Computed values

At the SevenNet-l3i5 (machine-learned potential) level, AgScY in I4mm, tetragonal (remark: without LO-TO splitting) shows a highest Γ-point phonon frequency of 155 cm-1.

At the PET-OMAD-S (machine-learned potential) level, Sn$_4$PdPt in P4/mmm, tetragonal (remark: without LO-TO splitting) shows a highest Γ-point phonon frequency of 161 cm-1.

According to DFT-r2SCAN, CuTi$_5$ in Cmmm, orthorhombic (remark: without LO-TO splitting) has a highest Γ-point phonon frequency of 268 cm-1.

According to DFT-r2SCAN, SnNi$_4$Ag in F-43m, cubic (on the lattice of AgCu4Sn) (remark: without LO-TO splitting) has a highest Γ-point phonon frequency of 291 cm-1.

According to SevenNet-0 (machine-learned potential), L12 Ni3Pd in Pm-3m (remark: without LO-TO splitting) has a highest Γ-point phonon frequency of 249 cm-1.

According to DFT-PBEsol, W2VSi2 in P4/mbm (remark: without LO-TO splitting) has a highest Γ-point phonon frequency of 508 cm-1.

According to r2SCAN+D3(BJ)-ATM, Sn3GeO8 in P-4m2 (-1% biaxial strain in the (110) plane) (remark: without LO-TO splitting) has a highest Γ-point phonon frequency of 803 cm-1.

At the DFT (LDA) level, GaCo$_2$Ge in Fm-3m, cubic (+4.5% biaxial strain in the (001) plane) (remark: without LO-TO splitting) shows a highest Γ-point phonon frequency of 230 cm-1.

According to PET-OMAD-S+D3(BJ) (machine-learned potential), Al$_2$Ga$_2$In$_3$Sb$_7$ in R3m, rhombohedral (remark: without LO-TO splitting) has a highest Γ-point phonon frequency of 325 cm-1.

At the PET-MAD-S 1.6+D3(BJ) (machine-learned potential) level, YClBr$_2$ in C2/m, monoclinic (+2.25% biaxial strain in the (001) plane, other dimensions held) (remark: without LO-TO splitting) shows a highest Γ-point phonon frequency of 259 cm-1.

At the PET-OMat-S (machine-learned potential) level, CdHg2ZnTe4 in R3m (remark: without LO-TO splitting) shows a highest Γ-point phonon frequency of 167 cm-1.

According to SevenNet-0 (machine-learned potential), Ti$_4$Ta$_2$C$_3$ in P3m1, trigonal (remark: without LO-TO splitting) has a highest Γ-point phonon frequency of 592 cm-1.

At the DFT (LDA) level, AgPS in Pnma (remark: without LO-TO splitting) shows a highest Γ-point phonon frequency of 503 cm-1.

According to PET-OMAD-S (machine-learned potential), barium platinate in Cmcm, orthorhombic (remark: without LO-TO splitting) has a highest Γ-point phonon frequency of 580 cm-1.

At the DFT-PBEsol level, AlBN$_2$ in P-4m2, tetragonal (+0.75% biaxial strain in the (110) plane) (remark: without LO-TO splitting) shows a highest Γ-point phonon frequency of 933 cm-1.

According to DFT-PBEsol, NiFe$_2$Mn in R-3m, rhombohedral (remark: doubtful; without LO-TO splitting) has a highest Γ-point phonon frequency of 272 cm-1.